{"compound": "clean Cu2O(111) surface", "system": "ordered monolayer of the carboxylic acid C5H10O2 (R-COOH → RCOO* + H*, R = butyl, H* on a surface anion), 4.84 molecules per square nanometre, with 3 in the computational cell", "method": "BEEF-vdW on rev-vdW-DF2 geometries", "remark": "this kind of calculation missed its lab check; such changes were mostly too negative; a non-stoichiometric surface may be more stable; not every molecule is bonded to the surface; protons moved, so the layer isn't quite the equation's product; includes a rearrangement of the surface", "vacuum level shift ΔE_vac on coating, excluding band bending [eV]": -1.43}
{"compound": "amorphous In-Ga-Zn-O (In:Ga:Zn = 2:1:3)", "system": "36 Zn atoms, undefected host, quenched structure no. 4", "method": "r2SCAN", "remark": "such values missed their lab check; a learned potential made the glass", "average magnitude of the ⁶⁷Zn quadrupole coupling constant C_Q over all Zn atoms [MHz]": 18.9, "site-averaged magnitude of the ⁶⁷Zn NMR quadrupolar coupling C_Q (28 sites with 4 O in the first coordination shell) [MHz]": 19.2, "site-averaged magnitude of the ⁶⁷Zn NMR quadrupolar coupling C_Q (8 sites with 5 O in the first coordination shell) [MHz]": 18.0}